Computed values

ZrNiRu2B (space group P4/mmm) was studied in r²SCAN, where its states at the Fermi level equals 0.25 per eV per atom.
Within r²SCAN, MnPd4Cu2Te (space group R-3m) is found to have a states at the Fermi level of 0.35 per eV per atom.